{"compound": "rhombohedral KNaSr2Cl6", "space_group": "#146", "method": "PET-OMAD-S (machine-learned potential)", "remark": "without LO-TO splitting", "highest optical phonon frequency at Γ [cm⁻¹]": 224}
{"compound": "NiAuAg4", "space_group": "P4/mmm", "method": "PET-OMat-S (machine-learned potential)", "remark": "without LO-TO splitting", "highest optical phonon frequency at Γ [cm⁻¹]": 213}
{"compound": "monoclinic C10H8 (naphthalene)", "space_group": "#14", "system": "at 1 GPa", "method": "rVV10", "remark": "without LO-TO splitting", "highest optical phonon frequency at Γ [cm⁻¹]": 3124}
{"compound": "MoWRh2Co4", "space_group": "Amm2", "method": "MACE-MPA-0 (machine-learned potential)", "remark": "without LO-TO splitting", "highest optical phonon frequency at Γ [cm⁻¹]": 263}
{"compound": "tetragonal Mo8Co", "space_group": "#139", "method": "PET-OMat-S (machine-learned potential)", "remark": "without LO-TO splitting", "highest optical phonon frequency at Γ [cm⁻¹]": 236}
{"compound": "CH6BF4N3", "space_group": "R3m", "system": "at 2 GPa", "method": "PET-OMat-S+D3(BJ) (machine-learned potential)", "remark": "without LO-TO splitting", "highest optical phonon frequency at Γ [cm⁻¹]": 3553}
{"compound": "cubic Pt2Zn", "space_group": "#227", "method": "DFT-PBEsol", "remark": "without LO-TO splitting", "highest optical phonon frequency at Γ [cm⁻¹]": 285}
{"compound": "rhombohedral HfSeBr2", "space_group": "#160", "method": "vdW-DF2", "remark": "without LO-TO splitting", "highest optical phonon frequency at Γ [cm⁻¹]": 291}
{"compound": "triclinic TiNbPt14", "space_group": "#2", "method": "DFT-PBEsol", "remark": "without LO-TO splitting", "highest optical phonon frequency at Γ [cm⁻¹]": 227}
{"compound": "tetragonal Fe3CoMnNi", "space_group": "#99", "method": "PET-OMat-S (machine-learned potential)", "remark": "without LO-TO splitting", "highest optical phonon frequency at Γ [cm⁻¹]": 266}
{"compound": "RhSeBr", "space_group": "P3m1", "method": "DFT (LDA)", "remark": "without LO-TO splitting", "highest optical phonon frequency at Γ [cm⁻¹]": 289}
{"compound": "orthorhombic Sc3CAs", "space_group": "#63", "method": "DFT-PBEsol", "remark": "without LO-TO splitting", "highest optical phonon frequency at Γ [cm⁻¹]": 517}
{"compound": "tetragonal ZrIr2Pt", "space_group": "#123", "method": "PET-OMAD-S (machine-learned potential)", "remark": "without LO-TO splitting", "highest optical phonon frequency at Γ [cm⁻¹]": 202}
{"compound": "δ-titanium dihydride", "system": "+2% uniaxial strain along [110]", "method": "PET-MAD-S 1.6 (machine-learned potential)", "remark": "doubtful: the cells may differ in a second way, such as a distortion that only some of them made, so their differences needn't come from the stated change; without LO-TO splitting", "highest optical phonon frequency at Γ [cm⁻¹]": 1337}
{"compound": "SrNiCl6", "space_group": "R-3", "method": "PET-OMAD-S (machine-learned potential)", "remark": "without LO-TO splitting", "highest optical phonon frequency at Γ [cm⁻¹]": 350}
{"compound": "monoclinic Ir3Si4", "space_group": "#12", "method": "SevenNet-l3i5 (machine-learned potential)", "remark": "without LO-TO splitting", "highest optical phonon frequency at Γ [cm⁻¹]": 426}
{"compound": "tetragonal Ba6MgAu", "space_group": "#139", "method": "DFT-HSE06", "remark": "without LO-TO splitting", "highest optical phonon frequency at Γ [cm⁻¹]": 165}
{"compound": "AlB2-type vanadium diboride", "system": "-2.4% biaxial strain in the (0001) plane", "method": "PET-OMat-S (machine-learned potential)", "remark": "without LO-TO splitting", "highest optical phonon frequency at Γ [cm⁻¹]": 1006}
{"compound": "tetragonal Co4ZnIn3", "space_group": "#123", "method": "DFT-PBEsol", "remark": "without LO-TO splitting", "highest optical phonon frequency at Γ [cm⁻¹]": 233}
{"compound": "tetragonal Tl2NiCl5", "space_group": "#107", "method": "MACE-MPA-0 (machine-learned potential)", "remark": "without LO-TO splitting", "highest optical phonon frequency at Γ [cm⁻¹]": 314}
{"compound": "orthorhombic WPtGe", "space_group": "#62", "method": "DFT-PBEsol", "remark": "without LO-TO splitting", "highest optical phonon frequency at Γ [cm⁻¹]": 271}
{"compound": "monoclinic Ba4RuAu", "space_group": "#12", "method": "DFT-PBEsol", "remark": "without LO-TO splitting", "highest optical phonon frequency at Γ [cm⁻¹]": 104}
{"compound": "BaCuPb2", "space_group": "Cmcm", "method": "DFT-PBEsol", "remark": "without LO-TO splitting", "highest optical phonon frequency at Γ [cm⁻¹]": 160}
{"compound": "monoclinic Hg5S2SeTe2", "space_group": "#12", "method": "MACE-MPA-0 (machine-learned potential)", "remark": "without LO-TO splitting", "highest optical phonon frequency at Γ [cm⁻¹]": 204}
{"compound": "trigonal BaBiAsO6", "space_group": "#149", "method": "DFT-PBEsol", "remark": "without LO-TO splitting", "highest optical phonon frequency at Γ [cm⁻¹]": 637}
{"compound": "monoclinic Pt2Pd2GeSi3", "space_group": "#6", "method": "MACE-MPA-0 (machine-learned potential)", "remark": "without LO-TO splitting", "highest optical phonon frequency at Γ [cm⁻¹]": 342}
{"compound": "monoclinic C6H7NTe3", "space_group": "#11", "method": "rVV10", "remark": "without LO-TO splitting", "highest optical phonon frequency at Γ [cm⁻¹]": 3086}
{"compound": "tetragonal Co4PtPd4", "space_group": "#139", "method": "EAM (force field)", "remark": "without LO-TO splitting", "highest optical phonon frequency at Γ [cm⁻¹]": 238}
{"compound": "rhombohedral Ti4Ru", "space_group": "#166", "method": "SevenNet-0 (machine-learned potential)", "remark": "without LO-TO splitting", "highest optical phonon frequency at Γ [cm⁻¹]": 180}
{"compound": "S", "space_group": "I4/mmm", "system": "at 1 GPa", "observed": "S (orthorhombic (rhombic), Fddd) at ambient pressure: highest zone-centre phonon 473 cm⁻¹ (polycrystal, 300 K, Raman-active Ag internal mode, Raman scattering)", "method": "rVV10", "remark": "without LO-TO splitting", "highest optical phonon frequency at Γ [cm⁻¹]": 702}
{"compound": "cubic LiNbRuGe", "space_group": "#216", "method": "DFT-r2SCAN", "remark": "without LO-TO splitting", "highest optical phonon frequency at Γ [cm⁻¹]": 443}
{"compound": "Hf3Sn2", "space_group": "P4/mbm", "method": "optB88-vdW", "remark": "without LO-TO splitting", "highest optical phonon frequency at Γ [cm⁻¹]": 203}